Calculations on the product complex of the gas-phase ligand exchange Mo(N(CH3)2)4 + SiH2Cl2 → Mo(N(CH3)2)3Cl + SiH2ClN(CH3)2 (singlet) with PW6B95-D3(BJ)//ωB97X-D3(BJ) (remark: not checked against measurements) yield an enthalpy at 298 K relative to the separated reactants of -84.0 kJ/mol.

With transition-state theory on optB88-vdW//r2SCAN+rVV10, we obtain for the reaction N-H* + Hf(NMe2)4 → N-Hf(NMe2)3* + HNMe2 (Hf(NMe2)4 = tetrakis(dimethylamido)hafnium) at a full inhibitor layer of CF3COOH (bound by CF3COOH + NH2* → C2O2F3* + NH3; 3.4 per nm²) on amorphous Si₃N₄ with surface densities of 4.3 NH₂ and 4.3 NH per nm² (1.16 nm² cell, gas at 10 Pa) (remark: not checked against measurements; its edge-sharing tetrahedra may be unusually reactive; one patch of a glass that a learned potential made; the slab has a lower form; with estimated vibrations) a log10 of the net rate per site in s⁻¹, ignoring competing reactions (150 °C) of -11.5, a log10 of the net rate per site in s⁻¹, ignoring competing reactions (250 °C) of -10.5 and a log10 of the net rate per site in s⁻¹, ignoring competing reactions (350 °C) of -9.8.

With PBEsol, we obtain for 6H-CaAlSi (P63/mmc) (r2SCAN structure) a product ρλ of resistivity and mean free path (constant mean free path, along a) of 17.0 ×10⁻¹⁶ Ω m², a product ρλ of resistivity and mean free path (constant mean free path, along c) of 41.2 ×10⁻¹⁶ Ω m² and a product ρλ of resistivity and mean free path (constant mean free path, from the conductivity's mean over directions) of 21.2 ×10⁻¹⁶ Ω m².

Calculations on EtOH adsorbed on bare Cu(111) (coverage 1.14 per nm², intact) with r2SCAN+rVV10 (remark: this method missed its lab check) yield an adsorption energy (negative if bound) of -0.65 eV.

With rev-vdW-DF2, we obtain for the reaction Sc(C2H5)Cl2* + H* → ScCl2* + C2H6* on Al/Sc-terminated Al3Sc(111) (remark: this method missed its lab check) an activation barrier from the separately adsorbed reactants of 1.30 eV.

Calculations on a P-for-W substitution in tungstenite (WS₂) (P6₃/mmc, hexagonal) with DD-RSH-CAM yield a distance from the P atom to its nearest neighbour, S (charge 0) of 2.25 Å, a displacement of the P atom from the lattice site (charge 0) of 0.58 Å, a distance from the P atom to its nearest neighbour, S (charge -1) of 2.25 Å and a displacement of the P atom from the lattice site (charge -1) of 0.57 Å.

With PBEsol on HSE06 geometries, we obtain for a Ni interstitial defect in monoclinic HfO₂ (P2₁/c, monoclinic) (charge +3, spin 1/2, about C1 symmetry, nucleus: O with 1 Ni at 1.83 Å and 3 Hf at 2.18 to 2.28 Å, 1.83 Å from the atom with the most spin) an isotropic ¹⁷O hyperfine coupling a of -3.35 MHz, an axial ¹⁷O hyperfine coupling b (A∥ = a + 2b) of 3.36 MHz, a quadrupole coupling eQVzz/h of ¹⁷O of -5.65 MHz and a net spin on the atom (in its Voronoi cell) of 0.016 electrons.

With transition-state theory on r2SCAN+rVV10, we obtain for butanethiol adsorbed on bare C54-phase TiSi₂(001) (1.57 nm² cell) (remark: not checked against measurements; the slab has a lower form) a Arrhenius activation energy of molecular desorption (250 °C) of 1.35 eV, a log10 of the prefactor of molecular desorption in s⁻¹ (250 °C) of 17.9, a log10 of the rate constant of molecular desorption in s⁻¹ (150 °C) of 1.8, a log10 of the rate constant of molecular desorption in s⁻¹ (250 °C) of 4.9, a log10 of the rate constant of molecular desorption in s⁻¹ (350 °C) of 7.0 and a log10 of the rate constant of molecular desorption in s⁻¹ (450 °C) of 8.5.

Calculations on ZrO₂ in the polar orthorhombic Pca2_1 structure with Gd replacing 6.25% and Sc replacing 6.25% of the cations, charge-balanced by vacancies on 3.12% of the O sites (stress-free, one quasi-random Zr28Gd2Sc2O62 cell) with PBEsol (remark: not checked against measurements; a more distorted form of the stress-free polar phase is lower) yield a mean optical permittivity of 5.36.

Calculations on Pb1 Pd1 Y1 (P6̄2m, hexagonal) (r2SCAN structure) with LAK + Boltzmann transport with a constant mean free path (remark: the same calculation in r2SCAN missed its lab check; so anisotropic that a polycrystal's value can lie far from the mean) yield an ordinary weak-field Hall coefficient at 295 K (negative if electron-like) (field along a) of -0.005 ×10⁻¹⁰ m³/C, an ordinary weak-field Hall coefficient at 295 K (negative if electron-like) (field along c) of 28.0 ×10⁻¹⁰ m³/C and an ordinary weak-field Hall coefficient at 295 K (negative if electron-like) (averaged over directions) of 9.34 ×10⁻¹⁰ m³/C.

Calculations on a Se-for-O substitution in Ga1 In1 O4 Zn1 (P2/m, monoclinic) (Ga and Zn ordered in rows, charge +1, spin 1/2, on the O site with 2 Ga and 2 Zn at a mean 2.03 Å, about Cs symmetry, nucleus: O with 1 Zn at 1.94 Å and 3 In at 2.17 to 2.18 Å, 2.96 Å from the atom with the most spin) with DD-PBE0 on HSE06 geometries (remark: this charge is never the stable one) yield an isotropic ¹⁷O hyperfine coupling a of -23.0 MHz, an axial ¹⁷O hyperfine coupling b (A∥ = a + 2b) of -11.6 MHz, a quadrupole coupling eQVzz/h of ¹⁷O of -1.24 MHz and a net spin on the atom (in its Voronoi cell) of 0.071 electrons.

With r2SCAN-D4//ωB97X-D3(BJ), we obtain for the reactant complex of the gas-phase ligand exchange Nb(N(CH3)2)5 + AlH3 → NbH(N(CH3)2)4 + AlH2(N(CH3)2) (singlet) (remark: not checked against measurements) an enthalpy at 298 K relative to the separated reactants of -115.9 kJ/mol.